Relaxed structures from a DFT study of these cases:
- the reaction Mg* + F* + CH3COOH(g) → Mg(CH3COO)* + HF(g) at a top Mg atom (originally bonded to 5 F) on MgF2(110)
- the reaction Mg(CH3COO)* + F* → Mg vacancy + MgF(CH3COO)(g) at a top Mg atom (originally bonded to 5 F) on MgF2(110)
- the reaction Mg* + 2 F* → Mg vacancy + MgF2(g) at a top Mg atom (originally bonded to 5 F) on MgF2(110)
- the reaction Mg* + 2 F* + CH3COOH(g) → Mg vacancy + MgF(CH3COO)(g) + HF(g) at a top Mg atom (originally bonded to 5 F) on MgF2(110)
- the vacancy left by removing a top Mg atom (originally bonded to 5 F) and 2 F on MgF2(110)
- the etch reaction MgF2(s) + CH3COOH(g) → MgF(CH3COO)(g) + HF(g) of bulk MgF2 (P42/mnm)
- a top Mg atom (originally bonded to 5 F) carrying 1 CH3COO (the surface has 1 F fewer) on MgF2(110)

They can include metastable forms and reference structures, such as a clean host or a free molecule. Learned potentials proposed many of the starting structures, and made any amorphous part.

A slab (2 C, 95 F, 3 H, 48 Mg and 2 O atoms), relaxed in r2SCAN+rVV10 with the first 40 atoms held:
150
Lattice="13.0206 0 0 6.5103 12.1487 0 0 0 30" pbc="T T F"
F 0.002 -0.001 6
F 6.512 -0.001 6
F 6.512 3.036 6
F 13.023 3.036 6
F 6.512 6.074 6
F 13.022 6.073 6
F 6.512 9.111 6
F 13.022 9.111 6
Mg 6.51 1.518 7.135
Mg 13.02 1.518 7.135
Mg 6.51 4.555 7.135
Mg 13.02 4.555 7.135
Mg 6.51 7.592 7.135
Mg 13.02 7.592 7.135
Mg 6.51 10.629 7.135
Mg 13.02 10.629 7.135
F 2.028 1.517 7.167
F 4.482 1.518 7.162
F 8.538 1.517 7.167
F 10.992 1.518 7.162
F 4.481 4.555 7.162
F 8.538 4.554 7.167
F 10.992 4.554 7.162
F 15.048 4.555 7.167
F 4.481 7.592 7.163
F 8.538 7.591 7.167
F 10.992 7.591 7.162
F 15.048 7.592 7.167
F 8.538 10.629 7.167
F 10.992 10.629 7.162
F 15.048 10.629 7.167
F 17.503 10.629 7.162
Mg 3.255 -0.001 7.346
Mg 9.765 -0.001 7.346
Mg 3.255 3.036 7.346
Mg 9.765 3.036 7.346
Mg 3.255 6.074 7.346
Mg 9.765 6.073 7.346
Mg 9.765 9.11 7.346
Mg 16.275 9.111 7.346
F 6.504 0.003 8.546
F 6.503 3.036 8.55
F 6.504 6.07 8.546
F 6.496 9.109 8.549
F 13.006 9.113 8.549
F 13.01 3.036 8.553
F 13.012 6.074 8.551
F 19.522 12.147 8.551
F 3.28 0.015 9.26
F 9.781 0 9.259
F 3.286 3.036 9.275
F 9.781 3.036 9.259
F 3.28 6.058 9.26
F 9.781 6.072 9.259
F 9.787 9.105 9.255
F 16.298 9.116 9.255
Mg 0.017 0.001 10.535
F 1.306 1.52 10.517
F 7.821 1.518 10.509
Mg 9.778 1.518 10.529
Mg 6.526 3.036 10.522
Mg 13.036 3.036 10.541
F 7.821 4.555 10.509
Mg 9.778 4.555 10.53
F 14.326 4.553 10.517
Mg 6.526 6.081 10.517
Mg 13.038 6.072 10.535
F 7.819 7.6 10.497
Mg 9.773 7.59 10.532
F 14.321 7.601 10.5
Mg 16.277 7.595 10.513
Mg 6.514 9.112 10.533
Mg 13.025 9.109 10.533
F 7.811 10.62 10.5
Mg 9.767 10.626 10.513
F 14.329 10.621 10.497
Mg 16.283 10.631 10.532
Mg 13.036 12.14 10.516
Mg 3.264 1.53 10.579
F 5.233 1.517 10.582
F 11.73 1.516 10.555
Mg 3.264 4.542 10.579
F 5.233 4.556 10.582
F 11.73 4.556 10.555
F 5.219 7.591 10.551
F 11.728 7.587 10.558
F 11.729 10.63 10.55
F 18.238 10.634 10.557
F 9.743 0.003 11.812
F 9.756 3.036 11.808
F 9.743 6.069 11.812
F 16.222 6.11 11.785
F 9.754 9.107 11.802
F 16.264 9.114 11.802
F 9.712 12.111 11.785
F 3.23 3.036 11.865
F 6.646 3.036 12.528
F 13.052 3.036 12.525
F 6.629 6.113 12.497
F 13.072 6.076 12.521
F 6.549 9.109 12.521
F 13.06 9.112 12.522
F 6.562 12.145 12.521
F 13.14 12.107 12.496
F 4.56 1.421 13.619
F 4.559 4.652 13.62
Mg 9.78 0.003 13.722
Mg 9.823 3.036 13.714
Mg 9.778 6.069 13.723
Mg 16.277 6.08 13.69
Mg 9.783 9.108 13.713
Mg 16.294 9.113 13.713
Mg 9.767 12.141 13.689
Mg 6.527 1.481 13.822
Mg 6.524 4.589 13.826
F 11.017 1.505 13.873
Mg 13.073 1.519 13.941
Mg 3.367 3.037 13.873
F 11.017 4.568 13.873
Mg 13.072 4.553 13.942
F 4.503 7.595 13.87
Mg 6.526 7.596 13.937
F 11.01 7.589 13.871
Mg 13.038 7.591 13.935
F 15.064 7.607 13.933
Mg 6.528 10.629 13.934
F 8.555 10.614 13.932
F 11.013 10.626 13.871
Mg 13.037 10.625 13.938
F 17.521 10.632 13.87
F 2.075 1.509 13.956
F 8.552 1.547 13.969
F 8.551 4.525 13.97
F 15.095 4.563 13.956
F 8.558 7.587 13.957
F 15.069 10.634 13.958
F 6.492 0.032 15.053
F 12.98 3.036 15.074
F 6.492 6.041 15.054
F 13.01 6.077 15.074
F 6.496 9.108 15.077
F 13.006 9.112 15.078
F 19.521 12.143 15.073
O 6.247 3.034 15.15
O 4.099 3.033 15.767
C 5.312 3.021 16.049
C 5.759 2.988 17.474
H 6.364 2.093 17.628
H 6.402 3.849 17.661
H 4.912 2.993 18.153

A molecule (2 C, 1 F, 3 H, 1 Mg and 2 O atoms), relaxed in r2SCAN+rVV10:
9
pbc="F F F"
Mg 0.935 2.025 0.159
F 1.677 3.605 0.274
O 0.161 0.644 -1.038
C -0.036 -0.054 0.012
C -0.655 -1.407 -0.099
O 0.312 0.414 1.146
H -1.555 -1.346 -0.711
H 0.04 -2.065 -0.623
H -0.879 -1.817 0.881
